DFT results

r2SCAN predicts that Ba₂Ir₂Ge₂B (space group C2/m, #12) has a reflectance dip wavelength of 520 nm and a reflectivity at the dip of 34 %.

r2SCAN gives Sc₅Ir₆Ga (space group Immm, #71) a reflectance dip wavelength of 400 nm and a reflectivity at the dip of 33 %.

r2SCAN gives Sr2MgAu3Ga4 (space group P-4m2) a reflectance dip wavelength of 720 nm and a reflectivity at the dip of 59 %.

r2SCAN gives CaMgZn₁₇ (space group R3m, #160) a reflectance dip wavelength of 720 nm and a reflectivity at the dip of 72 %.